{"compound": "BaPPd", "space_group": "I41md, tetragonal", "system": "(100) slab, 8.7 Å film", "method": "PET-MAD-S 1.6 (machine-learned potential)", "surface energy [J/m2]": 0.77}
{"compound": "AgIn4", "space_group": "I4/m, tetragonal", "system": "(001) slab, 9.8 Å film", "method": "optB86b-vdW", "remark": "doubtful: it includes the strain energy of another functional's geometry", "surface energy [J/m2]": 0.44}
{"compound": "CaLaZn", "space_group": "I4mm, tetragonal", "system": "(100) slab, 9.0 Å film", "method": "WC", "remark": "doubtful: it includes the strain energy of another functional's geometry", "surface energy [J/m2]": 1.11}
{"compound": "La2AgCu", "space_group": "P4/mmm", "system": "(110) surface, 10.5 Å film", "method": "r2SCAN", "surface energy [J/m2]": 0.82}
{"compound": "SnTe2", "space_group": "P-3m1, trigonal", "system": "(10-10) slab, 11.1 Å film", "method": "PET-OMat-S (machine-learned potential)", "surface energy [J/m2]": 0.28}
{"compound": "HgS2Sn", "space_group": "P-3m1, trigonal", "system": "(11-20) slab, 10.9 Å film", "method": "r2SCAN+D3(BJ)-ATM", "surface energy [J/m2]": 0.48}
{"compound": "C5Zr6", "space_group": "C2/m, monoclinic", "system": "(110) slab, 9.5 Å film", "method": "r2SCAN", "surface energy [J/m2]": 2.52}
{"compound": "perovskite O3SmV", "system": "(001) slab, 5.4 Å film", "method": "PBEsol", "surface energy [J/m2]": 1.22}